Computed values

| formula | symmetry | case | method | remark | result |
|---|---|---|---|---|---|
| Cu2O (red copper oxide) | Pn-3m | complex of a substitutional N impurity at the O site and a substitutional N impurity at the O site, charge -1, D2d symmetry, atom: one of the defect's two N, with 4 Cu as neighbours | DFT-r2SCAN | a nearby empty level may soften the modes too much | on-site force constant (stiffest axis, with all other atoms held) 21.4 eV/Å²; on-site force constant (middle axis, with all other atoms held) 21.2 eV/Å²; on-site force constant (softest axis, with all other atoms held) 20.9 eV/Å² |
| solid Al(C9H11F6N2O)(Me)2 (C9H11F6N2O has SMILES CN(C)CCN=C(C=C([O-])C(F)(F)F)C(F)(F)F) | - | molecular lattice, sp. gr. P21/c, primitive-cell Z = 4, hypothetical packing borrowed from the In congener, ordered version of a disordered structure | rev-vdW-DF2 | this method missed its lab check on differences between like compounds; this functional's sublimation energies depend on the pseudopotentials | static sublimation energy (no vibrations) 108.2 kJ/mol; sublimation enthalpy at 298 K 102.1 kJ/mol; energy to separate the crystal into unrelaxed molecules 115.0 kJ/mol; energy change of a free molecule on relaxing from its shape in the crystal -6.8 kJ/mol |